At the r2SCAN on r2SCAN+rVV10 geometries level, a surface Ta atom (bonded to H and 10 Ta; level with the adsorbate-free surface's top heavy atom; one of 2 alike) beside reacted HF (split into F (on Ta) and H (on Ta)) on pristine Ta(110) (coverage = 0.81/nm2) (remark: other products may be lower) shows a Bader effective charge of tantalum in the ground state of 0.09 e, a Ta Bader charge (core-hole state, incl. hole charge) of -0.61 e and a range of initial-state Ta 4f7/2 core-level shifts among like atoms (max − min) of 0.14 eV. According to r2SCAN on r2SCAN+rVV10 geometries, a Ta atom (in Cl3Ta; bonded to 3 Cl, and to 3 O of the surface) of the adsorbed product of the step O-H* + O-TaCl4* → (O)2TaCl3* + HCl (earlier: TaCl5 binds at O-H and loses Cl as HCl) on hydroxylated (0001) surface of α-Al$_2$O$_3$ with a bridging OH density of 15.3 nm⁻² (coverage = 0.73/nm2) (remark: the product may have lower forms) has a Bader effective charge of tantalum in the ground state of 2.74 e, a Ta Bader charge (core-hole state, incl. hole charge) of 2.51 e and a screening electrons gained by the adsorbate with the core hole (Bader count, which overstates charge transfer) of 0.60. At the r2SCAN on r2SCAN+rVV10 geometries level, a surface Ta atom (bonded to 3 N, and to Cl and Mo of the adsorbate; 0.1 Å above the adsorbate-free surface's top heavy atom) beside reacted MoCl5 (split into Cl2Mo (on Ta) and 3 × Cl (on Ta)) on bare θ-TaN(0001), ending in Ta (coverage 1.12 per nm²) (remark: the surface is metastable, as it has a lower form; other products may be lower) shows a Bader effective charge of tantalum in the ground state of 1.08 e and a Ta Bader charge (core-hole state, incl. hole charge) of 0.43 e. According to r2SCAN on r2SCAN+rVV10 geometries, a Ta atom (in a molecule with no bond to the surface; bonded to 4 N) of intact adsorbed Ta(NtBu)(NEt2)3 on β-Si$_3$N$_4$(0001) (6.0 NH$_2$/nm², 6.0 NH/nm²) (coverage = 0.67/nm2) has a Bader effective charge of tantalum in the ground state of 2.40 e, a Ta Bader charge (core-hole state, incl. hole charge) of 2.16 e and a screening electrons gained by the adsorbate with the core hole (Bader count, which overstates charge transfer) of 0.05. At the DFT-r2SCAN level, Ta hopping between interstitial positions in MoC [P$\bar{6}$m2] shows a tantalum Bader net charge in the minimum-energy state of 1.81 e, a magnetic moment of the tantalum atom in the minimum-energy configuration of 0 Bohr magnetons, a relaxation volume Ω$_{rel}$ of the lowest-energy state of 20.9 Å³, a d$_{min}$(Ta-C) in the lowest-energy configuration of 2.20 Å and a d$_{min}$(Ta-Mo) in the lowest-energy configuration of 2.82 Å. At the DFT-r2SCAN level, vacancy-assisted Ta migration in NbC [Fm$\bar{3}$m] (substitutional on the Nb site, paired with V_Nb) shows a net Bader charge of the Ta atom in the transition state of 1.92 e, a Ta magnetic moment at the saddle point of 0 Bohr magnetons, a saddle-point relaxation volume of 5.1 Å³ and a minimum Ta-C distance at the transition state of 1.98 Å. According to DFT-r2SCAN, amorphous Pd$_{80}$Si$_{20}$ with one added Ta atom (atom relaxed after insertion at the largest voids, unweighted mean over sites) (remark: a learned potential made the glass) has a Ta Bader charge in the transition state for the lowest-barrier migration hop of 1.67 e, a volume of the Bader basin of Ta at the easiest hop's saddle of 12.9 Å³, a magnetic moment of Ta at the easiest hop's saddle of 0 Bohr magnetons and a distance from Ta to its nearest atom at the easiest hop's saddle of 2.48 Å. According to DFT-r2SCAN, an extra Ta atom in amorphous SiO2 (charge +2, mean over cells' lowest sites) (remark: a learned potential made the glass) has an atoms-in-molecules (AIM) charge on Ta of 2.50 e and a N↑ − N↓ of 1 Bohr magnetons.